First-principles data

When trigonal TaNi2As2 in P-3m1, #164 (using the HfNi2As2 cell parameters) is calculated with LDA, the DOS within ~0.2 eV of EF is 0.507 states/eV per atom.
We ran rMS-RPBEl on monoclinic TaW3 in P2/m, #10 and found that its DOS within ~0.2 eV of EF is 0.335 states/eV per atom and its mean carrier speed at the Fermi energy is 7.899 10⁵ m/s.
We ran PBEsol on orthorhombic Sr2BeAs2 in Cmc21, #36 and found that its DOS within ~0.2 eV of EF is 0.090 states/eV per atom, its modulus of rigidity (Hill average) is 26.39 GPa, its modulus of elasticity (Hill average) is 65.92 GPa, its ν_VRH is 0.249, its polycrystalline longitudinal elastic wave velocity vl is 4.277 km/s and its shear sound speed (polycrystalline) is 2.473 km/s.
When LaScPS in R3m (on the lattice of LaYPS) is calculated with r2SCAN, the DOS within ~0.2 eV of EF is 0.414 states/eV per atom, the mean carrier speed at the Fermi energy is 5.506 10⁵ m/s, the isotropically averaged Drude plasma energy is 4.040 eV, the intraband plasma frequency ωp (E ∥ ab) is 4.088 eV, the c-axis unscreened plasma energy is 3.944 eV and the product of resistivity and electron mean free path, averaged over directions is 18.48 10⁻¹⁶ Ω m².
We ran HSE12s+SOC on rhombohedral CaLaTi2O6 in R32, #155 and found that its DOS within ~0.2 eV of EF is 0.244 states/eV per atom.
We ran r2SCAN+SOC on SrTiSb in I4/mmm and found that its DOS within ~0.2 eV of EF is 0.958 states/eV per atom.
We ran PBEsol on orthorhombic ordered Ta0.5Nb0.5N in Pmm2, #25 and found that its DOS within ~0.2 eV of EF is 0.067 states/eV per atom, its modulus of rigidity (Hill average) is 243.0 GPa, its modulus of elasticity (Hill average) is 592.0 GPa, its ν_VRH is 0.218, its polycrystalline longitudinal elastic wave velocity vl is 7.568 km/s and its shear sound speed (polycrystalline) is 4.543 km/s.
When orthorhombic Al3SbSe2 in Immm, #71 (under 0.5 GPa pressure) is calculated with PBEsol, the DOS within ~0.2 eV of EF is 0.283 states/eV per atom.
When orthorhombic Ta2NbWRu2 in Cmmm, #65 is calculated with r2SCAN+SOC, the DOS within ~0.2 eV of EF is 0.641 states/eV per atom.
We ran BEEF-vdW on rhombohedral PdNi2Ge4 in R-3m, #166 and found that its DOS within ~0.2 eV of EF is 0.394 states/eV per atom.
We ran PBEsol on tetragonal ScZrSn in I4mm, #107 and found that its DOS within ~0.2 eV of EF is 1.520 states/eV per atom and its mean carrier speed at the Fermi energy is 2.326 10⁵ m/s.
When tetragonal YNiHgSi2 in I-4m2, #119 is calculated with LDA, the DOS within ~0.2 eV of EF is 0.251 states/eV per atom.
We ran r2SCAN+SOC on tetragonal ZrV2Ru3 in P4/mmm, #123 and found that its DOS within ~0.2 eV of EF is 0.797 states/eV per atom.
We ran PBEsol on hexagonal Ru5Ni in P-6m2, #187 (+1.2% [1-100] uniaxial strain) and found that its DOS within ~0.2 eV of EF is 0.962 states/eV per atom, its E(ε) − E(0) is 2.628 meV atom⁻¹ and its applied uniaxial stress (σ > 0 for tension) is 5.467 GPa.
When tetragonal TiW5Sb2 in P-4m2, #115 is calculated with r2SCAN, the DOS within ~0.2 eV of EF is 0.499 states/eV per atom.
When PdAgO2 in Pmmm (-2% biaxial strain in the (001) plane) is calculated with PBEsol, the DOS within ~0.2 eV of EF is 0.465 states/eV per atom, the mean carrier speed at the Fermi energy is 3.190 10⁵ m/s, the E(ε) − E(0) is 4.833 meV atom⁻¹ and the ⟨σ∥⟩ (tension positive) is -2.808 GPa.
When tetragonal SrZn2PtGe in I4mm, #107 is calculated with LDA, the DOS within ~0.2 eV of EF is 0.387 states/eV per atom.
We ran HSE06 on trigonal GaB2NSb2 in P3m1, #156 (using the GaB2NAs2 cell parameters) and found that its DOS within ~0.2 eV of EF is 0.034 states/eV per atom.
We ran r2SCAN on trigonal MoNb3C2N2 in P3m1, #156 and found that its DOS within ~0.2 eV of EF is 0.276 states/eV per atom.
When TaCo2Ga in Fm-3m (-3.6% biaxial strain in the (001) plane) is calculated with v2-sregTM, the DOS within ~0.2 eV of EF is 0.217 states/eV per atom, the mean carrier speed at the Fermi energy is 4.169 10⁵ m/s, the spin polarization near the Fermi level is 96.31 % and the largest on-site spin moment is 1.047 Bohr magnetons.
When trigonal Y2Pt3PdSi2 in P3m1, #156 is calculated with HSE06, the DOS within ~0.2 eV of EF is 0.343 states/eV per atom.
We ran LDA on orthorhombic W2Ti in Cmmm, #65 and found that its DOS within ~0.2 eV of EF is 1.110 states/eV per atom.
When tetragonal Ru2PtNi in P4mm, #99 is calculated with PBEsol, the DOS within ~0.2 eV of EF is 1.194 states/eV per atom, the mean carrier speed at the Fermi energy is 3.820 10⁵ m/s, the modulus of rigidity (Hill average) is 155.9 GPa, the modulus of elasticity (Hill average) is 397.2 GPa, the single-crystal elastic constant C11 is 564.1 GPa and the single-crystal elastic constant C12 is 122.0 GPa.
We ran r2SCAN+rVV10 on rhombohedral V3IrGeSi3 in R3, #146 (using the Co3IrGeSi3 cell parameters) and found that its DOS within ~0.2 eV of EF is 0.668 states/eV per atom.
We ran HSE03 on AgInTe2 in R3m and found that its DOS within ~0.2 eV of EF is 0.087 states/eV per atom.
We ran optPBE-vdW on tetragonal SrCuPtSn2 in I-4m2, #119 (using the SrCuPtGe2 cell parameters) and found that its DOS within ~0.2 eV of EF is 0.442 states/eV per atom.
We ran r2SCAN on rhombohedral Ge9C in R3m, #160 and found that its DOS within ~0.2 eV of EF is 0.064 states/eV per atom.
We ran r2SCAN on B1 indium(III) phosphide and found that its DOS within ~0.2 eV of EF is 0.505 states/eV per atom, its mean carrier speed at the Fermi energy is 7.011 10⁵ m/s, its isotropically averaged Drude plasma energy is 6.223 eV and its product of resistivity and electron mean free path, averaged over directions is 10.54 10⁻¹⁶ Ω m².
We ran SOGGA on rhombohedral Na2MoBr6 in R-3, #148 and found that its DOS within ~0.2 eV of EF is 0.614 states/eV per atom, its spin polarization near the Fermi level is 100 % and its largest on-site spin moment is 1.693 Bohr magnetons.
When FePd5 in P-62m is calculated with LDA, the DOS within ~0.2 eV of EF is 0.834 states/eV per atom, the spin polarization near the Fermi level is -39.35 % and the largest on-site spin moment is 3.171 Bohr magnetons.
We ran rMS-RPBEl on La2SbAs in R-3m and found that its DOS within ~0.2 eV of EF is 0.118 states/eV per atom.
When tetragonal BaMgGa3 in I-4m2, #119 is calculated with PBEsol, the DOS within ~0.2 eV of EF is 0.356 states/eV per atom, the modulus of rigidity (Hill average) is 33.08 GPa, the modulus of elasticity (Hill average) is 80.59 GPa, the single-crystal elastic constant C11 is 77.39 GPa, the single-crystal elastic constant C12 is 33.85 GPa and the single-crystal elastic constant C13 is 32.12 GPa.